Crystal	Symmetry	System	Method	Remark	E_form [eV]
MnCuAl4	I422	neutral Al-on-Cu antisite, 24-atom cell, from the pure elements	MACE-MPA-0 (machine-learned potential)	-	0.64
BaSrO2	C2/m	neutral O vacancy, -3.6% biaxial strain in the (11-20) plane (cubic {110}), 36-atom supercell, referenced to the pure elements	DFT-PBEsol	-	6.08
CsCl-type RuGa	-	neutral Ru vacancy, Ru-rich environment, 32 atoms per supercell	DFT-PBEsol	doubtful: it includes the strain energy of another functional's geometry	0.78
Al4P3As	Cm	neutral As vacancy, 32-atom cell, from the pure elements	PET-OMat-S+D3(BJ) (machine-learned potential)	-	3.58
TiMoTe4	P-6m2	neutral Te-on-Mo antisite, 24-atom cell, from the pure elements	DFT-PBE	doubtful: it includes the strain energy of another functional's geometry	3.20
CoCuSi4	R-3m	neutral Cu vacancy, 24-atom cell, from the pure elements	r²SCAN+rVV10	-	0.76
digallium pentatelluride	I4/m	neutral H interstitial defect, Te-rich environment, 28 atoms per supercell	PBE+D3	doubtful: it includes the strain energy of another functional's geometry	1.15
Na2AuAs	Cmcm	neutral Na vacancy, supercell size: 32 atoms, reference: pure elements	MACE-MPA-0 (machine-learned potential)	-	1.09
Si5Ge4Sn	Imm2	neutral Si-on-Sn antisite, 50-atom cell, from the pure elements	r²SCAN+rVV10	doubtful: it includes the strain energy of another functional's geometry	-0.33
ScTaB4	Pmmm	neutral C interstitial defect, supercell size: 24 atoms, reference: pure elements	DFT (LDA)	doubtful: it includes the strain energy of another functional's geometry	5.51
SnGeO2	P4/nmm	neutral Ge-on-Sn antisite, -0.75% biaxial (001) strain, 32-atom supercell, elemental reference states	MACE-MPA-0 (machine-learned potential)	doubtful: it includes the strain energy of another functional's geometry	0.41
In2Ga4AsSb5	Pm	neutral Ga vacancy (site 3 of 4), supercell size: 24 atoms, reference: pure elements	SevenNet-0 (machine-learned potential)	-	1.36